α-gallium(III) nitride, Cr(Ga), in its lowest form at each charge
functional: DD-r²SCAN
remark: not checked against measurements
min eig(P_ij), elastic dipole tensor, q = +1, E_F − E_VBM = 0 (positive for expansion): -3.1 eV
intermediate principal double-force moment of the defect (elastic dipole, positive = expansive), charge +1, Fermi level at the top of the valence band: 0.6 eV
largest principal value of the elastic dipole tensor in charge state +1 with the Fermi level at the VBM (positive for lattice expansion): 0.6 eV

IGZO [P2/m, #10], Al(Zn)–N(O) center, with its cations ordered, in its lowest form at each charge
functional: HSE06
remark: not checked against measurements
algebraically smallest eigenvalue of P_ij, the elastic dipole tensor, in the 0 charge state (positive if the crystal expands): -6.5 eV
middle principal value of the elastic dipole tensor P_ij at q = 0 (positive = expands the crystal): -5.8 eV
largest principal value of the elastic dipole tensor in charge state 0 (positive for lattice expansion): -3.2 eV